Formula & Space group & Method & Remark & Result \\
\hline
InAlO3 & R3m & HSE06@PBE & - & computed direct band gap 4.142 eV \\
monoclinic C₅GeSi₆ & No. 8 & PBEsol & - & electronic DOS in a window of about ±0.4 eV centered on the Fermi energy 0.085 states/eV per atom \\
BiSbSe3 & C2 & r²SCAN & doubtful: it includes the strain energy of another functional's geometry & formation energy per atom -0.3 eV atom⁻¹ \\
monoclinic Cd₃O₈Sn₃Zn₂ & No. 5 & r²SCAN & - & crystallographic density D_x 6.592 g/cm^3; mean nearest-neighbor separation 2.046 Å; lattice constant a 7.095 Å; b-axis lattice constant 8.491 Å; lattice constant c 7.963 Å; lattice parameter β (conventional cell) 90.14 degrees \\